{"compound": "Rh3Ni", "space_group": "Pmmm", "system": "(110) surface, 4.3 Å film", "method": "r²SCAN", "remark": "doubtful", "magnetic moment [μB/atom]": 1.06}
{"compound": "FeCo₇ (11-20)", "space_group": "P-6m2", "system": "film 6.1 angstroms in thickness", "method": "LDA", "magnetic moment [μB/atom]": 1.87}